We ran r2SCAN+rVV10 on one Y atom on defect-free freestanding single-layer InSe (at its energetically most favourable site) (remark: the spin state depends on the k-mesh; a lower state that displaces an atom of the sheet isn't counted) and found that its Hirshfeld moment of Y is 0.04 μB and its net spin moment is 1 μB.

When a single Y adatom on suspended graphene with a Stone–Wales (55-77) defect (at its adsorption site) is calculated with r2SCAN+rVV10 (remark: the atom heals the defect; the spin state depends on the k-mesh), the Hirshfeld moment of Y is 1.48 μB and the net spin moment is 2.98 μB.